a shorted capacitor of polar (Pca21) ZrO2 (001) between Mo(110) electrodes, 10 cation planes thick, bcc Mo strained to fit the film, abrupt single-domain model, polarization counted from cubic fluorite by PBEsol on r2SCAN+rVV10 geometries (remark: not checked against measurements) -> out-of-plane electric field in the film (negative if it opposes the polarization) -0.1 MV/cm